Compound  Case  Functional  Remark  Result
(111)-stacked superlattice of perovskite-structured SrTiO3 and BaZrO3  1 and 1 cation planes in turn, stress-free, space group I-4  r²SCAN+rVV10  not checked against measurements; its symmetry isn't settled  O-projected weight of the valence band edge 0.99; fractional contribution of titanium to the conduction band edge 0.72; fractional contribution of zirconium to the conduction band edge 0.20
Nb at the Σ3 (112)[1-10] symmetric tilt grain boundary in fcc Rh  one solute atom per 0.71 nm²  r2SCAN  only its sign was checked against measurements  change in Griffith work of interfacial separation per solute atom (Rice-Wang, negative if embrittling), solute kept at the site where cleavage finds it 0.06 eV; change in ideal work of separation per area, solute remaining where cleavage leaves it 0.01 J/m²
α-cristobalite SiO2(101) surface with 4.9 single silanol groups per nm²  band of the torsion of OH bonded to Si (the 3rd highest in wavenumber of 3 such; one mode per cell) at the reacting site after the step Si-O-H* + HfCl4 → Si-O-HfCl3* + HCl (earlier: SiCl4 binds at O-H and loses Cl as HCl, then H2O replaces the grafted group's Cl with OH, releasing HCl (three times)), 1.6 nm² cell  r²SCAN+rVV10  such values missed their lab check in r2SCAN+rVV10; the product may have lower forms; less sure, as it couples to atoms that were held  harmonic normal-mode frequency 486 cm⁻¹; harmonic frequency ω of the deuterated analog (D for H) 357 cm⁻¹
gaseous PbF  name: lead monofluoride  binary-encounter-Bethe (BEB) theory on Hartree-Fock orbitals with an ωB97M-V threshold  this method missed its lab check; too low, as an outer core shell is left out  maximum total electron ionization cross section σ_max 4.87 Å²
a-Al2O3 (7.2 F/nm²)  O atom (bonded to C and Al, and to Al of the surface) of intact adsorbed AlMe2(OiPr), coverage 0.90 per nm²  PBEsol ΔSCF on r²SCAN+rVV10 geometries  its lab check passed, but had no case like this; one small patch, and a learned potential made the glass; the surface is metastable, as it has a lower form; a bond of the surface opens  E_B(O 1s) (adsorbate-free surface E_vac = 0, calibrated to one experimental line) 538.45 eV; O 1s core-level shift with respect to the substrate line 0.71 eV
an O vacancy near the interface of orthorhombic Hf0.5Zr0.5O2(100) on amorphous Al2O3  2.9 Å into the amorphous Al2O3 from interface 2, at a site bonded to 3 Al  HISS  one site in one model; a metastable level in HSE06; the glass itself may hold the carrier; a lower structure may be missing; the same calculation in HSE06 missed its lab check  position of the +2/+1 level above the valence-band top of orthorhombic Hf0.5Zr0.5O2 6.38 eV
single Br atom on free-standing h-BN (monolayer), four-atom vacancy of one N and its three neighbours, 6 rim–H terminations  at its deepest site  RPBE-D3(0) on r²SCAN+rVV10 geometries  -  M_tot (spin) 1 μ_B
amorphous In-Ga oxide (In:Ga = 1:1)  Ga atom (bonded to 4 O; 1.79 Å from the defect) at an O vacancy (charge +2; the missing O was bonded to 1 In and 2 Ga; nearest metals Ga at 1.7 Å, Ga at 1.8 Å, In at 2.1 Å, Ga at 2.9 Å and Ga at 3.2 Å)  r2SCAN  not checked against measurements; a learned potential made the glass; includes a lasting rearrangement of the glass; without the cell's charged background, about 0.2 eV higher per unit of positive charge; with the core hole its sign may differ  initial-state gallium 1s core-electron binding energy minus its mean value in the film without defects 0.14 eV; initial-state ΔBE(Ga 1s) vs. the same atom without the defect 0.15 eV
otherwise H-covered Si(001)-2×1  reaction Ga(CH3)2* + H* → GaCH3* + CH4(g) (elimination from an adsorbed fragment; the group's CH3 leaves with the other site's H, and its Ga atom bonds to that site) at neighbouring atoms of two dimers in one row (Si-Ga(CH3)2 and Si-H), 2.36 nm² cell  RPBE//r²SCAN+rVV10  not checked against measurements  E_a 1.96 eV; E_a,rev (from adsorbed products) 1.79 eV
interstitial O near the interface of amorphous ZrO2 on amorphous SiO2  0.6 Å into the amorphous ZrO2 from interface 1, bonded to 2 O at charge +2, bonded to 2 Si + 1 Zr at charge -2  HISS  one site in one model; includes a wider rearrangement of the stack; the defect moves or rebonds away from this site; not converged with the cell's size; an unsure charge correction; its depth differs with its charge; the same calculation in HSE06 missed its lab check  effective correlation energy U_eff at charge state -1 -1.33 eV
bare germanium (001) surface with a 2×1 reconstruction  band of the bend of GeH bonded to three Ge (2 modes per cell) at the reacting site after the step AsH3(g) → AsH2* + H* (at the two atoms of one dimer (bare Ge and bare Ge)), 2.6 nm² cell  rev-vdW-DF2  not checked against measurements; the product may have lower forms  IR intensity per cell with the field normal to the surface 0.7 km/mol
FE Hf0.5Zr0.5O2(111) (Pca2_1) between (111)-oriented iridium plates with no voltage across them  6 cation planes thick, ordered alloy, fcc Ir strained to fit the film, abrupt single-domain model, polarization counted from cubic fluorite, with 1/2 O removed and 1/2 N added for each outermost cation at its top interface, polarized toward the top interface, at the interface that the polarization points away from  r²SCAN+rVV10  not checked against measurements  surface density of contacts between the film's O and the electrode's Ir 8.8 per nm²; minimum d(O–Ir) across the interface (film O, electrode Ir) 1.98 Å; interatomic distance averaged over O(film)···Ir(electrode) contacts 2.18 Å; surface density of contacts between the film's Hf and the electrode's Ir 15.5 per nm²; minimum d(Hf–Ir) across the interface (film Hf, electrode Ir) 2.98 Å; interatomic distance averaged over Hf(film)···Ir(electrode) contacts 3.45 Å
monoclinic HfO2(010) sandwiched between Mo(110) electrodes with 5.6 additional O atoms/nm²  Hf atom (bonded to 6 O at 2.04 to 2.23 Å; 2.1 Å from the defect's centre; 3.2 Å into the monoclinic HfO2(010) from the electrode's outer plane) at an O vacancy (4.4 Å into the monoclinic HfO2(010) from the electrode's outer plane) in a stack  r²SCAN ΔSCF  atoms' shifts narrowly missed their lab check; one small model of the interface; the shift's zero is unsure by a few tenths of an eV; the frozen core made Hf's shifts 21% too large in test molecules  Hf 4f core-level shift relative to the mean binding energy 3 to 5.5 Å from the metal in defect-free monoclinic HfO2(010) -1.00 eV
S diffusion along the coincidence interface between Cu (111) and the Al-terminated (0001) face of α-Al2O3  matched at 13:4 surface cells, rotated by 13.9°, Al2O3 strained by -4.2% and -4.2%  r2SCAN  this method missed its lab check; an idealized interface; metastable, as the host can rebuild around the defect; the cell's two interfaces act on each other across the thin layer  diffusion barrier of the S interstitial or interstitialcy along [-101] 0.70 eV; diffusion barrier of the S interstitial or interstitialcy along [1-21] 0.70 eV
the aqueous reaction HF + SiF3(SiH2PH2) → SiF4 + SiH3(PH2)  undissociated molecules at 1 mol/L in pure water, no explicit solvent  DLPNO-CCSD(T)/CBS//B3LYP-D4 plus ωB97M-V/SMD solvation  checked against only a few measurements; the continuum hydrates HF too weakly  ΔG at 25 °C -132.4 kJ mol⁻¹
amorphous Ga-Zn-O with Ga:Zn = 5:1  Zn atom (bonded to 4 O; 3.19 Å from the defect) at interstitial H (charge -1; as H on metal; nearest metals Ga at 1.5 Å, Zn at 2.1 Å, Ga at 2.5 Å, Ga at 2.8 Å and Ga at 2.9 Å)  HSE06 on r²SCAN geometries  such values missed their lab check; a learned potential made the glass; usually not the lowest form at this charge  ⁶⁷Zn NMR quadrupolar coupling parameter C_Q 9.9 MHz